## 4H-SiC (P63mc), interstitial C next to interstitial O, 4H polytype, charge 0, on the C site with 4 Si at 1.88 to 1.90 Å
DFT (r2SCAN) results
remark: such values missed their lab check
C 1s binding energy shift relative to defect-free bulk in the initial-state approximation (single atom 1.0 Å from the defect centre): 1.78 eV
C 1s binding energy shift relative to defect-free bulk in the initial-state approximation (single atom 1.1 Å from the defect centre): -0.33 eV
C 1s binding energy shift from the defect-free crystal in the initial-state approximation, for one atom 2.6 Å from the defect centre (lower value of 2 site types at this distance): -0.23 eV
C 1s BE(defective) − BE(pristine), initial state only, single atom, higher-valued of 2 kinds of site at 2.6 Å from the defect centre: -0.16 eV
C 1s binding energy shift relative to defect-free bulk in the initial-state approximation (single atom 2.7 Å from the defect centre): 0.17 eV
C 1s binding energy shift relative to defect-free bulk in the initial-state approximation (single atom 3.2 Å from the defect centre): -0.43 eV

## gaseous AsF2Br, name: bromodifluoroarsine
ωB97X-D3(BJ) results
energy of zero-point vibrations: 0.151 eV

## initially bare Ir(111), after adsorbing 1.3 F per nm², 0.76 nm² cell
r2SCAN+rVV10 results
broken back-bond count per simulation cell: 0.0

## Ti6Ge5 (#72), r2SCAN structure, axes c < a < b
DFT (r2SCAN) results
G/A (ballistic) across (111): 0.405 ×10¹⁵ S/m²

## CHCHCHCHCH adsorbed on Si-terminated hexagonal MoSi2(10-11)
optB88-vdW//rev-vdW-DF2 results
remark: the same calculation in rev-vdW-DF2 missed its lab check
formation energy relative to CH4(g) and H2(g): 4.77 eV

## dissociative ionization of gas-phase SnOCl by electron impact to give SnCl⁺ + O + 2e⁻
ωB97M-V//ωB97X-D3(BJ) results
remark: not checked against measurements
0 K thermochemical threshold energy: 10.53 eV

## a-InGaZnO4 (6.9 OH/nm²), surface Ga atom (bonded to 4 O, and to Cl of the adsorbate; 1.0 Å below the adsorbate-free surface's top heavy atom) beside the adsorbed product of the step O-H* + HfCl4 → O-HfCl3* + HCl, coverage 0.86 per nm²
r2SCAN+rVV10 results
remark: one small patch, and a learned potential made the glass; the surface is metastable, as it has a lower form; the product may have lower forms
shortest Ga–O bond length: 1.83 angstrom
d_max(Ga–O): 1.91 angstrom
distance from surface Ga to the bonded Cl atom of the adsorbate: 2.61 angstrom

## gaseous CrO2Cl2⁺, doublet, rearranged, cation of: dichlorodioxochromium
ωB97X-D3(BJ) results
energy of zero-point vibrations: 0.265 eV
lowest harmonic vibrational frequency: 78 cm^-1
highest vibrational frequency in the harmonic approximation: 1214 cm^-1

## polar orthorhombic (Pca21) Hf0.5Zr0.5O2 with Sc on 12.5% of the cation sites and compensating vacancies on 3.12% of the O sites, (111) film at -2% biaxial strain, one quasi-random Hf14Zr14Sc4O62 cell
r2SCAN+rVV10 results
remark: the polar phase is strongly distorted
volume/cation: 32.81 Å^3
average anion off-centring along the polar direction, relative to the fluorite sites: 0.192 angstrom
σin-plane, mean (+ tensile, − compressive): -5.8 GPa

## zinc-blende GaAs (F-43m), Zr on Ga's site next to a vacancy of Ga, in the lowest form on its migration path
hybrid DFT (HSE06) results
remark: a rival form or path lies close; the same calculation in r2SCAN missed its lab check
min eig(Pij), elastic dipole tensor, q = -2, EF − E_VBM = 0 (positive for expansion): -7.6 eV
elastic dipole P_mid (intermediate eigenvalue, positive for outward expansion of the crystal), charge -2, EF = VBM: -3.8 eV
largest principal value of the elastic dipole tensor in charge state -2 with the Fermi level at the VBM (positive for lattice expansion): -1.9 eV

## pre-abstraction complex for AlCl3 + SiH3 → AlCl2 + SiH3Cl (gas phase), doublet
PW6B95-D3(BJ)//ωB97X-D3(BJ) results
remark: not checked against measurements
enthalpy minus the summed enthalpies of the isolated reactants, all at 298 K: -50.4 kJ/mol

## surface step SiIOC(CH3)(CHC(CH3)(O))* → SiOC(CH3)(CHC(CH3)(O))* + I* on the Co/Si-terminated CoSi(100) surface
r2SCAN+rVV10//rev-vdW-DF2 results
remark: the same calculation in rev-vdW-DF2 missed its lab check; close to its periodic image, so may depend on the cell's size; the slab's lower magnetic state isn't used
forward activation barrier from the adsorbed reactant: 0.78 eV

## the reaction SiCl3N(CH3)2* → SiCl2N(CH3)2* + Cl* on Si-terminated IrSi(011) (axes b < a < c)
harmonic transition-state theory on optB88-vdW//rev-vdW-DF2 results
remark: the same calculation in rev-vdW-DF2 missed its lab check on barriers
log10(kf/s⁻¹) at 200 °C: 8.1
log10(kf/s⁻¹) at 300 °C: 8.9
log10(kf/s⁻¹) at 400 °C: 9.4
common logarithm of the rate constant of the back reaction in s⁻¹ per site, at 300 °C and unit coverages: -6.9
log10 γ at 300 °C, γ = reaction probability per gas-surface collision: -0.6

## amorphous HfO2 with 6.7 OH per nm², reaction O-H* + SiMe(NMe2)3 → O-SiMe(NMe2)2* + HNMe2 (SiMe(NMe2)3 = tris(dimethylamino)(methyl)silane), 1.19 nm² cell
rev-vdW-DF2//r2SCAN+rVV10 results
remark: r2SCAN+rVV10 missed its lab check on barriers; one patch of a glass that a learned potential made
surface reaction barrier starting from the adsorbed state: 1.08 eV
transition-state energy relative to the separated reactants: 0.04 eV

## an O vacancy with added H near the interface of amorphous Al2O3 on amorphous InGaZn4O7, 2.2 Å into the amorphous InGaZn4O7 from interface 1
HISS results
remark: one site in one model; a lower structure may be missing; the passivant doesn't stay bonded at the defect; includes a wider rearrangement of the stack; its depth differs with its charge; not checked against measurements
energy gain on capture of a free H atom (positive if bound), Fermi level at the a-InGaZn4O7 valence band maximum: 5.20 eV
hydrogen binding energy (positive when bound, relative to the free atom) for a midgap Fermi level in amorphous InGaZn4O7: 3.50 eV

## BBrI + I⁺ + 2e⁻ channel in the electron ionization of gas-phase BBrI2
r2SCAN-D4//ωB97X-D3(BJ) results
remark: not checked against measurements
0 K thermochemical threshold energy: 13.61 eV

## alpha-quartz SiO2 (#154), H-vacancy pair (H_i–V_Si), charge -1, C1 symmetry, atom: the defect's O, with 1 O and 1 Si as neighbours
DFT (r2SCAN) results
remark: may depend on the cell's size and k-points
largest principal self-force constant with all other atoms frozen: 32.8 eV/Å²
on-site force constant along the intermediate principal axis (all other atoms fixed): 13.4 eV/Å²
on-site force constant along the softest direction (all other atoms fixed): 2.51 eV/Å²

## gas-phase dissociative ionization e⁻ + Hf(NMe2)3(OiPr) → Hf(NMe2)3⁺ + OiPr + 2 e⁻
ωB97M-V//ωB97X-D3(BJ) results
remark: not checked against measurements
0 K thermochemical threshold energy: 10.65 eV

## reaction 1/2 [RuF5]2(g) + 5/4 [AlH(CH3)2]2(g) → Ru(s) + 5/2 Al(CH3)2F(g) + 5/2 HF(g)
ωB97M-V with measured sublimation enthalpies results
remark: this method missed its lab check
heat of reaction at 298 K (ΔH): -7.73 eV

## the gas-phase dissociative electron attachment e⁻ + ZrCl2Br2 → ZrClBr2⁻ + Cl
r2SCAN-D4//ωB97X-D3(BJ) results
remark: not checked against measurements; a ground state's spin is unsure
0 K thermochemical threshold energy: 3.50 eV

## the reaction 17 CuAl2(s) + Cu(acac)2(g) → 4/3 Al2O3(s) + 10/3 Al4C3(s) + 18 CuAl(s) + 7 H2(g), acac: acetylacetonate
r2SCAN+rVV10//rev-vdW-DF2 results
remark: this method missed its lab check, putting depositions too far uphill
ZPE-uncorrected reaction energy (electronic energies only): -19.80 eV
Gibbs reaction energy at 200 °C, all gases at 1 bar each: -23.02 eV
Gibbs reaction energy at 300 °C, all gases at 1 bar each: -23.34 eV
Gibbs reaction energy at 400 °C, all gases at 1 bar each: -23.66 eV

## the reaction HCOOH* → CHOH* + O* on Mo(110) precovered with 7.1 F per nm², 1.12 nm² cell
RPBE//rev-vdW-DF2 results
remark: the layer rearranges into a higher form than its reference, and a lower one may exist; the barrier may be too high, as the path starts above the reactants' lowest state
forward activation barrier from the adsorbed reactant: 0.22 eV
transition-state energy relative to the separately adsorbed products: 0.80 eV

## gaseous NiClBr⁺, quartet, cation of: bromochloronickel
r2SCAN-D4//ωB97X-D3(BJ) results
remark: the doublet is spin-contaminated, so the true gap may differ much; a ground state's spin is unsure
doublet-state electronic energy with respect to the quartet state: 0.37 eV

## the gas-phase dissociation GeMe3(OSiH3)⁺ → GeMe3⁺ + SiH3O
ωB97M-V//ωB97X-D3(BJ) results
remark: not checked against measurements
dissociation energy at 0 K: 1.81 eV